{"compound": "a-InGaZnO4 obtained at a quenching rate of 270 K ps⁻¹", "system": "O atom (bonded to 2 In, 1 Ga and 1 Zn; 3.60 Å from the defect) at interstitial H (charge -1; as a hydroxyl; nearest metals Zn at 2.4 Å, Zn at 2.4 Å, In at 2.5 Å, Ga at 2.6 Å and In at 2.6 Å)", "method": "r²SCAN", "remark": "not checked against measurements; a learned potential made the glass; metals trap two of the electrons, and in HSE06 such forms are almost never as stable as charge +1; without the cell's charged background, about 0.2 eV higher per unit of positive charge; with the core hole its sign may differ", "O 1s BE shift (initial state only) vs. mean O BE of the defect-free film [eV]": 0.53, "initial-state oxygen 1s core-electron binding energy minus that of the same atom without the defect [eV]": -0.08}